Computed values

1. amorphous form of InGaZnO₄, Ga atom (bonded to 4 O; 3.19 Å from the defect) at interstitial H (charge -1; as H on metal; nearest metals Zn at 1.7 Å, Ga at 1.7 Å, Zn at 2.7 Å, Ga at 3.2 Å and Ga at 3.2 Å): HSE06 on r2SCAN geometries (remark: such values missed their lab check; a learned potential made the glass; usually not the lowest form at this charge; the sign means little, as η is near 1) gallium-71 quadrupolar coupling C_Q 10.9 MHz